Calculated properties

compound	space group	case	functional	substitution energy E_sub [eV]
LaPd2Sb2	Cmme	Hf substituting for La, 1 in 6	DFT-PBEsol	3.34